DFT results

At the r2SCAN meta-GGA level, CaMgZn (P21/c) shows an ε″ (interband, 3 eV) of 4.2 and an ε″ (interband, 5 eV) of 3.6. According to r²SCAN shifted to the HSE06 gap, CsCuH2 (R-3m) has a calculated absorption onset energy minus bandgap of 0.56 eV, an E_onset (direct absorption, α = 10/μm) of 2.48 eV, an α_direct at λ = 589 nm of 2.2 per μm and an ideal solar cell efficiency η (thickness L = 0.5 μm, direct absorption) of 17.9 %. According to r2SCAN meta-GGA, ScRuGa (P-62m) has an average volume of scandium atoms by Bader partitioning of 10.6 Å^3, an average volume of ruthenium atoms by Bader partitioning of 22.4 Å^3 and an average volume of gallium atoms by Bader partitioning of 16.4 Å^3. At the r2SCAN meta-GGA level, ScAg3Al2 (P63/mmc) shows a shear modulus μ of 38.9 GPa, a Young's modulus of elasticity of 103 GPa, a negative ratio of transverse to axial strain of 0.32, a ρ of 6.67 g/cm³, a B of 96.3 GPa and a universal anisotropic index of 0.33. According to r²SCAN+rVV10, BiCuTe2 (Pnma) has a stiffness matrix element C11 of 68.5 GPa, a stiffness matrix element C12 of 21.7 GPa, a stiffness matrix element C13 of 28.1 GPa, a stiffness matrix element C22 of 78.0 GPa, a stiffness matrix element C23 of 37.0 GPa and a stiffness matrix element C33 of 56.3 GPa. According to r²SCAN+rVV10, Co2AuTa4Se12 (C2/m) has a mean atoms-in-molecules (AIM) charge on Co of 0.24 e, a mean atoms-in-molecules (AIM) charge on Au of 0.02 e, a mean atoms-in-molecules (AIM) charge on Ta of 1.73 e and a mean atoms-in-molecules (AIM) charge on Se of -0.62 e. At the r2SCAN meta-GGA level, Sr2AtO6H (P1) shows a cell volume per atom of 14 Å³/atom. At the r2SCAN meta-GGA level, K4CaSi3O9 (Ama2) shows an E_form of -2.8 eV per atom. According to r²SCAN+rVV10, C16H26O2S2 (P-1) has an energy above hull (E_hull) of 118 meV/atom, a crystal binding energy relative to isolated atoms of 4.44 eV per atom and a ρ of 1.32 g/cm³. At the r2SCAN meta-GGA level, Ca4Sb6O19 (I23) shows a cell volume per atom of 14 Å³/atom. According to r²SCAN+rVV10 shifted to the HSE06 gap, CuB2C8N8 (C2/m) has an E_onset (direct absorption, α = 1/μm) of 6.76 eV, a calculated absorption onset energy minus bandgap of 1.97 eV, an E_onset (direct absorption, α = 10/μm) of 8.91 eV, an α_direct at λ = 589 nm of 0.00 per μm and an ideal solar cell efficiency η (thickness L = 0.5 μm, direct absorption) of 0.0 %. At the r2SCAN meta-GGA level, Ca2Ag4Zn5 (Fmmm) shows an ε″ (interband, 3 eV) of 5.5 and an ε″ (interband, 5 eV) of 4.3. According to r²SCAN+rVV10 shifted to the HSE06 gap, Rb3Y3TiS8 (R-3m) has a no(589 nm) of 2.60 and a refractive index nc at 589 nm of 2.30. According to r2SCAN meta-GGA, CeS (Fm-3m) has a lightness in the CIE L*a*b* color space of 76, an a* of -1, a b* of 8 and a CIE 1976 a,b chroma of 8. According to r2SCAN meta-GGA, La4Ni2Al5 (P2/m) has a stiffness matrix element C11 of 88.9 GPa, a stiffness matrix element C12 of 54.8 GPa, a stiffness matrix element C13 of 44.1 GPa, a stiffness matrix element C22 of 57.5 GPa, a stiffness matrix element C23 of 53.0 GPa and a stiffness matrix element C33 of 92.7 GPa. At the r²SCAN+U level, Bi2NiScO6 (Pc) shows an electron effective mass of 6.40 mₑ.